Formula & Case & Functional & Remark & Result \\
\hline
bare hexagonal La2O3(0001) & band of the La-O stretch of O bonded to La and Mo (mixed with the Mo-O stretch of O bonded to three La and Mo; the higher in wavenumber of 2 such; one mode per cell) at the reacting site after the step MoO2Cl2 → MoO2Cl* + Cl*, 1.2 nm² cell & r2SCAN+rVV10 & the product may have lower forms & average length of the stretching bonds 2.431 Å; Cartesian interatomic force constant along the bond 3.0 eV/Å²; contribution of the assigned motion to the band 54 % \\
clean Rh(111) & band of the symmetric Rh-C stretch of C bonded to O and three Rh (mixed with the motion of the slab's own bonds; one mode per cell) at the reacting site after the step Ni(CO)4 → Ni(CO)3* + CO*, supercell cross-section 1.0 nm² & r2SCAN+rVV10 & the product may have lower forms & average length of the stretching bonds 2.065 Å; Cartesian interatomic force constant along the bond 2.8 eV/Å²; contribution of the assigned motion to the band 28 % \\
hydroxylated α-cristobalite SiO$_{2}$(101) (single silanols, 4.9 OH/nm²) & band of the O-H stretch of weakly hydrogen-bonded OH bonded to Si (3 modes per cell) at the reacting site after the step O-SiMe3* + SiCl4 → O-SiCl3* + SiMe3Cl (earlier: SiMe3(NMe2) binds at O-H and loses NMe2 as HNMe2), supercell cross-section 1.6 nm² & PBEsol & the product may have lower forms & average length of the stretching bonds 0.979 Å \\
ZB ZnS(110) at a coverage of 1 H$_{2}$S per top-layer Zn (2/3 as H$_{2}$S*, 1/3 as SH* + H*) & band of the Mo-O stretch of O bonded to Mo (the higher in wavenumber of 2 such; one mode per cell) at the reacting site after the step S-H* + MoO2Cl2 → S-MoO2Cl* + HCl, supercell cross-section 1.2 nm² & PBEsol & the product may have lower forms & average length of the stretching bonds 1.687 Å \\
AlN(10-10), with one OH on each top Al and one H on each top N & band of the antisymmetric C-H stretch of CH3 bonded to N (the lower in wavenumber of 2 such; 5 modes per cell) at the reacting site after the step O-H* + Hf(NMe2)4 → O-Hf(NMe2)3* + HNMe2, 0.9 nm² cell & rev-vdW-DF2 & the product may have lower forms & average length of the stretching bonds 1.112 Å \\
hydrogen-terminated diamond (111) surface with one H on each surface C & band of the C-H stretch of CH bonded to three C (the lower in wavenumber of 2 such; one mode per cell) at the reacting site after the step C-H* + Hf(NMe2)4 → C-Hf(NMe2)3* + HNMe2, supercell cross-section 0.9 nm² & rev-vdW-DF2 & the product may have lower forms & average length of the stretching bonds 1.121 Å \\
(0001) surface of β-Si$_{3}$N$_{4}$ bearing 6.0 NH$_{2}$ and 6.0 NH per square nanometer & band of the antisymmetric Hf-N stretch of NH2 bonded to Hf (mixed with the rock of NH2 bonded to Hf; one mode per cell) at the reacting site after the step N-Hf(NH2)(NEtMe)2* + NH3 → N-Hf(NH2)2(NEtMe)* + HNEtMe (earlier: Hf(NEtMe)4 binds at N-H and loses NEtMe as HNEtMe, then NH3 replaces the grafted group's NEtMe with NH2, releasing HNEtMe), supercell cross-section 1.5 nm² & PBEsol & the product may have lower forms & average length of the stretching bonds 2.087 Å \\
fluorinated wurtzite ZnO(10-10), with 11.9 F per nm² & band of the symmetric Zn-F stretch of F bonded to two Zn (4 modes per cell), 1.3 nm² cell & r2SCAN+rVV10 & - & average length of the stretching bonds 1.940 Å; Cartesian interatomic force constant along the bond 7.4 eV/Å²; contribution of the assigned motion to the band 72 % \\